Simulation summary

formula  space group  theory  remark  result  measured
Ga2VO4  Imma  PBEsol  doubtful: two programs disagree under PBEsol  maximum spin magnetic moment on a single atom 2.318 μB  -
BiMoF6  R-3  MGGAC  -  maximum spin magnetic moment on a single atom 2.612 μB  -
BiFeO3  Pm-3m  PBEsol+SOC  not the ground state  maximum spin magnetic moment on a single atom 3.547 μB; maximum magnitude of the site-projected orbital moment 0.020 μB  BiFeO3 (perovskite, R3c): ordered moment 3.7 μB (for Fe, neutron diffraction)
SrPr2Sc2O7  I4/mmm  HSE06  -  maximum spin magnetic moment on a single atom 1.902 μB  -